Computed values

Calculations on the aqueous cleavage of the In-P bond of InCl2(H2O)-PH2 (a cluster model of InP) by HCl (3 further explicit waters, etchant at 1 mol/L, its parts already together, a path on which the metal first binds the new group) with r2SCAN-D4/SMD//B3LYP-D4 (remark: this method missed its lab check; the metal has fewer neighbors than in many solids, so may react far more easily than its film; the metal may hold too few waters; ωB97M-V's barriers on metals are below measured ones) yield a largest free energy barrier at 25 °C measured from the reactants or any preceding minimum of 40.5 kJ mol⁻¹ and a decadic logarithm of the Eyring–Polanyi rate per bond in s⁻¹ at 25 °C with the pre-formed etchant complex at 1 mol dm⁻³ of 5.7.

With LC-ωPBE-D3(BJ)/SMD//B3LYP-D4, we obtain for aqueous Si–N cleavage of the Si(NHSiH3)(NH2)2-NH2 cluster model of SiN_x with water as the reactant and H3PO4 as the promoter (3 additional explicit H₂O, etchant at 1 mol L⁻¹, associative reaction path) (remark: this method missed its lab check; ωB97M-V's Si-N barriers are far below those from measured etch rates) a largest free energy barrier at 25 °C measured from the reactants or any preceding minimum of 33.5 kJ mol⁻¹ and a log10 k (Eyring, per bond, k in s⁻¹, 25 °C, 1 M etchant) of 6.9.

With r2SCAN-D4/SMD//B3LYP-D4, we obtain for the aqueous-phase F⁻ attack that cleaves the Si–N bond of the SiN_x model cluster Si(NHSiH3)2(OH)-NHSiH3 (3 additional explicit H₂O, etchant at 1 mol L⁻¹, associative reaction path) (remark: this method missed its lab check; ωB97M-V's Si-N barriers are far below those from measured etch rates) a largest free energy barrier at 25 °C measured from the reactants or any preceding minimum of 54.0 kJ mol⁻¹ and a log10 k (Eyring, per bond, k in s⁻¹, 25 °C, 1 M etchant) of 3.3.

With ωB97M-V/C-PCM//B3LYP-D4, we obtain for the cleavage of the Si–H bond in the Si(GeH3)F2–H cluster model of SiGe by HF2⁻ in aqueous solution (3 additional explicit H₂O, etchant at 1 mol L⁻¹, associative reaction path) (remark: this method missed its lab check) a largest free energy barrier at 25 °C measured from the reactants or any preceding minimum of 28.9 kJ mol⁻¹ and a log10 k (Eyring, per bond, k in s⁻¹, 25 °C, 1 M etchant) of 7.7.

Calculations on aqueous Si–N cleavage of the Si(OH)3-NHSiH3 cluster model of SiN_x with water as the reactant and NH3 as the promoter (3 additional explicit H₂O, etchant at 1 mol L⁻¹, associative reaction path) with r2SCAN-D4/SMD//B3LYP-D4 (remark: this method missed its lab check; ωB97M-V's Si-N barriers are far below those from measured etch rates) yield a largest free energy barrier at 25 °C measured from the reactants or any preceding minimum of 55.6 kJ mol⁻¹ and a log10 k (Eyring, per bond, k in s⁻¹, 25 °C, 1 M etchant) of 3.1.

With LC-ωPBE-D3(BJ)/SMD//B3LYP-D4, we obtain for the aqueous cleavage of the Ga-P bond of Ga(OH)2(H2O)-PH2 (a cluster model of GaP) by HF2⁻ (3 further explicit waters, etchant at 1 mol/L, a path on which the metal first binds the new group) (remark: this method missed its lab check; the metal has fewer neighbors than in many solids, so may react far more easily than its film; the metal may hold too few waters; ωB97M-V's barriers on metals are below measured ones) an effective activation Gibbs energy at 25 °C (maximum rise above the lowest preceding minimum, reactants and off-path minima included) of 60.5 kJ mol⁻¹ and a log10 k (Eyring, per bond, k in s⁻¹, 25 °C, 1 M etchant) of 2.2.

With r2SCAN-D4/SMD//B3LYP-D4, we obtain for the acidic hydrolysis of Si(OSiH3)3-NHSiH3 (a SiON cluster model) at the Si-N bond by H3O⁺ in aqueous solution (3 additional explicit waters, etchant concentration 1 mol/L, associative mechanism, alternative to the lowest-energy path located) (remark: this method missed its lab check; ωB97M-V's Si-N barriers are far below those from measured etch rates) a largest free energy barrier at 25 °C measured from the reactants or any preceding minimum of 58.0 kJ mol⁻¹.

Calculations on the aqueous-phase hydrolysis of the Ge-O linkage by H3O⁺ in the Ge(OH)3-OGe(OH)3 cluster representing GeO2 (3 additional explicit H₂O, etchant at 1 mol L⁻¹, associative reaction path) with LC-ωPBE-D3(BJ)/SMD//B3LYP-D4 (remark: this method missed its lab check; probably too high, as the hydronium must stay beside the bond) yield a largest free energy barrier at 25 °C measured from the reactants or any preceding minimum of 58.8 kJ mol⁻¹ and a log10 k (Eyring, per bond, k in s⁻¹, 25 °C, 1 M etchant) of 2.5.